| Formula | Symmetry | Theory | Computed E_gap [eV] |
|---|---|---|---|
| Cd1 Mg2 S4 Zn1 | Amm2 | r2SCAN+rVV10 | 2.8 |